| formula | symmetry | theory | elastic constant C11 [GPa] | elastic constant C12 [GPa] | elastic constant C13 [GPa] | elastic constant C22 [GPa] | elastic constant C23 [GPa] | elastic constant C33 [GPa] |
|---|---|---|---|---|---|---|---|---|
| Ga2Zn2Mg3 | Immm, No. 71 | r2SCAN | 67.0 | 30.3 | 41.3 | 147 | 37.5 | 126 |